Within r²SCAN, Zr₂NiSe₄ (space group Cm) is found to have a ΔEf of -1.32 eV per atom.
Within r²SCAN, IrRh₄Mn (space group Cmmm) (remark: metallic, and in good metals electrons carry most of the heat) is found to have a ratio of bulk to shear moduli (K/G) of 1.73, a longitudinal wave velocity of 5.79 km/s, a transverse acoustic velocity of 3.30 km/s, a Debye sound velocity vD of 3.67 km/s, a ΘD of 456 K and a minimal lattice thermal conductivity (k_min) of 1.2 W/(m K).
ordered RuSb₁.₅As₀.₅ (space group Pm) was studied in r²SCAN, where its first-order pressure coefficient of the electronic gap equals -1.9 meV/GPa, its calculated band gap volume deformation potential equals 0.25 eV, its calculated dE_g^dir/d ln V equals -0.82 eV and its modulus of hydrostatic compression equals 130 GPa.
ThPo2Cl2 (space group C2/m) was studied in r²SCAN+rVV10, where its calculated band gap including spin-orbit coupling equals 0.00 eV.